Within optB88-vdW, Ge3Si7 [I-4m2] is found to have a mean electron effective mass of 0.27 electron masses.

Within PBE+D3(BJ), Ca2Cl3Br [P3m1] is found to have a mean electron effective mass of 1.01 electron masses.

Within PBE+D3(BJ), MoSSe [P-6m2] (sheared by +2.25% between the [11-20] and [1-100] axes) is found to have a mean electron effective mass of 0.64 electron masses.

Within PBEsol, GeSi9 [Cm] is found to have a mean electron effective mass of 0.26 electron masses.